{"formula": "cubic Bi₁₃O₂₀", "sg": "#197", "case": "V_Bi⁰ (4-fold site), 33-atom cell, Bi-rich", "xc": "MS2", "remark": "doubtful: it includes the strain energy of another functional's geometry", "E_f [eV]": 5.18}
{"formula": "orthorhombic Ba₂GeSi", "sg": "#38", "case": "Ge_Si⁰, 28-atom cell, from the pure elements", "xc": "GGA-PBEsol", "E_f [eV]": -0.34}
{"formula": "rhombohedral SnGeSi₈", "sg": "#160", "case": "Cuᵢ⁰, 30-atom cell, from the pure elements", "xc": "GGA-PBE", "E_f [eV]": 1.36}
{"formula": "tetragonal Pb₂ZrTiO₆ (lead zirconate titanate 50/50)", "sg": "#99", "case": "Tiᵢ⁰, 30-atom cell, from the pure elements", "xc": "DFT-LDA", "remark": "doubtful: it includes the strain energy of another functional's geometry", "E_f [eV]": 0.97}
{"formula": "Sb4SeTe5", "sg": "P-1", "case": "neutral Sb interstitial, 30-atom cell, from the pure elements", "xc": "PET-OMat-S (machine-learned potential)", "remark": "doubtful: it includes the strain energy of another functional's geometry", "E_f [eV]": 2.21}
{"formula": "CdTe (cadmium(II) telluride)", "case": "Te_Cd⁰, 32-atom cell, Cd-rich", "xc": "MACE-MPA-0 (machine-learned potential)", "E_f [eV]": 2.96}
{"formula": "orthorhombic Mg₂HgZnO₄", "sg": "#38", "case": "V_Zn⁰, 32-atom cell, from the pure elements", "xc": "GGA-PBE", "E_f [eV]": 5.22}
{"formula": "trigonal MgCaZnO₃", "sg": "#156", "case": "V_O⁰ (next to 3 Mg and 1 Zn), 24-atom cell, from the pure elements", "xc": "r²SCAN", "remark": "doubtful: it includes the strain energy of another functional's geometry", "E_f [eV]": 5.68}
{"formula": "rhombohedral Zn₂STe", "sg": "#160", "case": "V_Zn⁰ (next to 3 S and 1 Te), 28-atom cell, from the pure elements", "xc": "GGA-PBEsol", "E_f [eV]": 1.92}
{"formula": "SnSiC2", "sg": "P3m1", "case": "neutral Si vacancy (site 1 of 3), 36-atom cell, from the pure elements", "xc": "SevenNet-0 (machine-learned potential)", "E_f [eV]": 7.19}
{"formula": "orthorhombic PtCu₃Al₈", "sg": "#21", "case": "V_Al⁰ (next to 11 Al, 2 Cu and 2 Pt), 36-atom cell, from the pure elements", "xc": "PET-OMat-S (machine-learned potential)", "E_f [eV]": 1.01}
{"formula": "monoclinic AuCu₃Sn₄", "sg": "#10", "case": "Sn_Cu⁰ (site 1 of 3), 32-atom cell, from the pure elements", "xc": "PET-OMAD-S (machine-learned potential)", "E_f [eV]": 0.79}
{"formula": "rhombohedral Hf₂Zr₂C₃N", "sg": "#166", "case": "V_Hf⁰, 32-atom cell, from the pure elements", "xc": "GGA-PBEsol", "E_f [eV]": 7.26}
{"formula": "monoclinic Ga₃Al₂N₅", "sg": "#8", "case": "V_N⁰ (site 3 of 5), 30-atom cell, from the pure elements", "xc": "SevenNet-0 (machine-learned potential)", "E_f [eV]": 4.55}
{"formula": "shandite-type Pd₃Pb₂S₂", "case": "V_Pd⁰, 28-atom cell, from the pure elements", "xc": "GGA-PBEsol", "E_f [eV]": 0.59}
{"formula": "hexagonal lithium iodate", "case": "Li_I⁰, 30-atom cell, from the pure elements", "xc": "PBE+D3(BJ)", "remark": "doubtful: it includes the strain energy of another functional's geometry", "E_f [eV]": 2.89}
{"formula": "monoclinic La₃Al₃N₂O₆", "sg": "#8", "case": "V_Al⁰ (3-fold site), 28-atom cell, from the pure elements", "xc": "MACE-MPA-0 (machine-learned potential)", "E_f [eV]": 6.71}
{"formula": "B1 yttrium(III) nitride", "case": "Liᵢ⁰, 32-atom cell, Y-rich", "xc": "GGA-PBE", "E_f [eV]": 2.05}
{"formula": "orthorhombic AgNO₂ (silver(I) nitrite)", "sg": "#44", "case": "V_O⁰, 32-atom cell, from the pure elements", "xc": "r²SCAN+D3(BJ)", "E_f [eV]": 2.30}
{"formula": "trigonal Ga₄TeSeS₂", "sg": "#156", "case": "V_S⁰ (site 1 of 2), 32-atom cell, from the pure elements", "xc": "r²SCAN", "remark": "doubtful: it includes the strain energy of another functional's geometry", "E_f [eV]": 3.52}
{"formula": "orthorhombic Mg₃Hf₃Tl₂", "sg": "#38", "case": "Mg_Tl⁰ (site 1 of 2), 32-atom cell, from the pure elements", "xc": "GGA-PBE", "remark": "doubtful: it includes the strain energy of another functional's geometry", "E_f [eV]": 0.21}
{"formula": "trigonal GaAl₂N₃", "sg": "#156", "case": "V_Al⁰ (site 2 of 4), 48-atom cell, from the pure elements", "xc": "r²SCAN+D3(BJ)", "remark": "doubtful: it includes the strain energy of another functional's geometry", "E_f [eV]": 9.20}
{"formula": "rhombohedral Ge₉Si", "sg": "#160", "case": "Hᵢ⁰, 40-atom cell, Si-rich", "xc": "PET-OMAD-S (machine-learned potential)", "E_f [eV]": 1.16}
{"formula": "In3AsSb2", "sg": "P3m1", "case": "neutral As vacancy, 24-atom cell, from the pure elements", "xc": "PET-OMAD-S (machine-learned potential)", "E_f [eV]": 2.06}